Ag at the coincidence interface of Ru(0001) with N-terminated TiN(111), one solute atom per 1.01 nm², matched at 16:13 surface cells, rotated by 13.9°, TiN strained by 0.3% and 0.3% | DFT-r2SCAN (remark: this method missed its lab check; an idealized interface, with no sites tried inside the TiN) | ΔW$_{sep}$ per solute atom (Rice-Wang), solute on the Ru fracture surface, negative for embrittlement: -1.02 eV | change in work of separation per area for cleavage that leaves the solute on ruthenium: -0.16 J m⁻²
Ti substituting for Ni at the coincidence interface of Si-terminated NiSi2(111) with O-terminated α-quartz SiO2(0001), A = 0.88 nm² per solute, coincidence lattice of 7:4 surface meshes, azimuthal rotation 19.1°, SiO$_2$ strained by 2.4% and 2.4% | DFT-PBEsol (remark: the same calculation in r2SCAN missed its lab check; an idealized interface, with no sites tried inside the SiO2; the partner has distorted; the two sides sheared, so it depends on the coverage; the conductor would break within itself first; the bare oxygen-rich face may have a lower form) | Rice-Wang change in cleavage work per impurity atom (negative when embrittling), impurity left on the NiSi$_2$ side of the cleaved interface: -1.02 eV
Sn-doped Σ7 (321)[$\bar{1}$11] symmetric tilt grain boundary in fcc Rh, one solute per 0.81 nm² of boundary area | DFT-r2SCAN (remark: only its sign was checked against measurements; the host has moments that may be an artifact) | Rice-Wang change in work of separation per solute atom, solute left in its as-cleaved position (negative if embrittling): -1.25 eV | segregation-induced change in ideal work of fracture per unit area, solute staying at its as-cleaved site: -0.25 J m⁻²
Ni substituting for Al at the coincidence interface of RhAl(110) with O-terminated α-quartz SiO2(0001), one solute atom per 1.25 nm², matched at 10:6 surface cells, rotated by 0°, SiO2 strained by 0.9% and -1.1% | DFT-PBEsol (remark: the same calculation in r2SCAN missed its lab check; an idealized interface, with no sites tried inside the SiO2; the partner has distorted; the conductor would break within itself first; the fracture surfaces are metastable; the bare oxygen-rich face may have a lower form) | Rice-Wang change in cleavage work per impurity atom (negative when embrittling), impurity left on the RhAl side of the cleaved interface: -1.07 eV
Hf at the bcc Mo Σ5 (210)[001] symmetric tilt GB, one solute per 0.89 nm² of boundary area | RPBE (remark: only its sign in r2SCAN was checked against measurements) | solute-induced change in the work of separation per solute atom in the Rice-Wang model, lowest-energy site on either fracture surface (negative = embrittling): -0.24 eV
interstitial F at the coincidence interface of RuAl(110) with Ti-terminated TiN(111), A = 1.64 nm² per solute, coincidence lattice of 13:21 surface meshes, azimuthal rotation 11.3°, TiN strained by 1.7% and -1.2% | DFT-PBEsol (remark: the same calculation in r2SCAN missed its lab check; an idealized interface, with no sites tried inside the TiN; the conductor would break within itself first) | Rice-Wang change in cleavage work per impurity atom (negative when embrittling), impurity left on the RuAl side of the cleaved interface: -1.33 eV
P at the coincidence interface between Rh(111) and bilayer graphene, one solute atom per 0.81 nm², matched at 13:16 surface cells, rotated by 13.9°, graphene strained by -1.6% and -1.6% | RPBE+D4 (remark: the same calculation in r2SCAN missed its lab check; an idealized interface, with no sites tried inside the graphene; its dispersion energy is unsure; its electronic state is unsure) | ΔW$_{sep}$ per solute atom (Rice-Wang), solute on the Rh fracture surface, negative for embrittlement: -0.14 eV
Mn at the Mo(110)/TiN(001) coincidence interface, A = 0.84 nm² per solute, coincidence lattice of 12:10 surface meshes, azimuthal rotation 26.2°, TiN strained by -1.9% and -4.1% | RPBE (remark: the same calculation in r2SCAN missed its lab check; an idealized interface, with no sites tried inside the TiN; the fracture surfaces are metastable) | ΔW$_{sep}$ per solute atom (Rice-Wang), solute on the Mo fracture surface, negative for embrittlement: -0.39 eV
Si at the Σ13 (510)[001] symmetric tilt grain boundary in fcc Cu, one solute atom per 0.98 nm² | DFT-PBEsol (remark: only its sign in r2SCAN was checked against measurements) | Rice-Wang change in work of separation per solute atom, solute left in its as-cleaved position (negative if embrittling): 0.00 eV
Mo substituting for Ir at the Σ5 (310)[001] symmetric tilt grain boundary in CsCl-type IrAl, one solute atom per 0.85 nm² | DFT-r2SCAN (remark: not checked against measurements) | solute-induced change in the work of separation per solute atom in the Rice-Wang model, lowest-energy site on either fracture surface (negative = embrittling): 0.61 eV | change in work of separation per area, solute in the most favourable surface site on either side of the fracture: 0.11 J m⁻² | FS segregation energy of the solute from a substitutional site in bulk IrAl, minimum-energy site on either fracture surface (negative = bound): 0.58 eV
hydrogen at the Σ9 (221)[1$\bar{1}$0] symmetric tilt grain boundary in bcc tungsten, one solute per 0.90 nm² of boundary area | DFT-PBEsol (remark: only its sign in r2SCAN was checked against measurements) | Rice-Wang change in work of separation per solute atom, solute left in its as-cleaved position (negative if embrittling): -0.57 eV
Ca at the coincidence interface of Cu(111) with bcc Ta(110), one solute atom per 0.78 nm², matched at 14:10 surface cells, rotated by 10.2°, Ta strained by 3.1% and -2.7% | DFT-r2SCAN (remark: this method missed its lab check; an idealized interface, with no sites tried inside the Ta; the conductor would break within itself first) | ΔW$_{sep}$ per solute atom (Rice-Wang), solute on the Cu fracture surface, negative for embrittlement: -1.99 eV | change in work of separation per area for cleavage that leaves the solute on copper: -0.41 J m⁻²
interfacial S in the Ru(0001)/Ti(0001) coincidence cell, 1 solute per 1.01 nm², 16:13 surface unit cell match, twist angle 13.9°, Ti strain 2.2% and 2.2% | DFT-PBEsol (remark: the same calculation in r2SCAN missed its lab check; an idealized interface, with no sites tried inside the Ti; the conductor would break within itself first) | ΔW$_{sep}$ per solute atom (Rice-Wang), solute on the Ti fracture surface, negative for embrittlement: -2.20 eV
boron substituted on a Si site at the CSL interface between C54-type TiSi$_2$(001) and bcc Ta(110), 1 solute atom per 1.18 nm², 6:15 surface cell match, 10.7° rotation, Ta strained by 1.6% and 0.2%, a < b < c setting | DFT-r2SCAN (remark: this method missed its lab check; an idealized interface, with no sites tried inside the Ta; may depend strongly on the coverage; the conductor would break within itself first) | ΔW$_{sep}$ per solute atom (Rice-Wang), solute on the Ta fracture surface, negative for embrittlement: 0.17 eV | change in work of separation per area for cleavage that leaves the solute on tantalum: 0.02 J m⁻²
P substituting for Ru at the coincidence interface of RuAl(110) with O-terminated α-quartz SiO2(0001), one solute atom per 1.26 nm², matched at 10:6 surface cells, rotated by 0°, SiO2 strained by 1.1% and -1% | DFT-r2SCAN (remark: this method missed its lab check; an idealized interface, with no sites tried inside the SiO2; the partner has distorted; may not be fully relaxed; the host has moments that may be an artifact; the interface was relaxed in a higher electronic state; the conductor would break within itself first; the fracture surfaces are metastable; the bare oxygen-rich face may have a lower form) | Rice-Wang change in cleavage work per impurity atom (negative when embrittling), impurity left on the RuAl side of the cleaved interface: 0.08 eV | change in work of separation per unit area, solute on the RuAl fracture surface: 0.01 J m⁻²